| Formula | Symmetry | Method | Energy of formation [eV per atom] |
|---|---|---|---|
| tetragonal ScTiLa₂O₆ | #123 | PBE | -3.26 |